When Sc$_{4}$ZrAg (101) (P4/mmm, no. 123) (d$_{slab}$ = 9.3 Å) is calculated with optB86b-vdW (remark: doubtful: it includes the strain energy of another functional's geometry), the surface formation energy is 1.54 J m-2.